crystal, system, theory, remark, "core-level C 1s binding-energy shift (relative to C bonded to O and 2 C in gaseous Hacac, 1.31, 1.38 and 1.49 Å from its heavy neighbours) [eV]"
a-SiO2 with CH3 bonded to surface Si at 4.1 groups/nm², "C atom (in C5H8O2; bonded to O and 3 C; C-O 1.42 Å, C-C 1.49 to 1.52 Å) of reacted acetylacetone (enol) (turned into C6H11O2 (with CH3 from the slab, on Si)), adsorbed at an areal density of 0.69/nm²", HSE06 ΔSCF on r2SCAN+rVV10 geometries, "not checked against measurements; one small patch, and a learned potential made the glass; other products may be lower", -1.56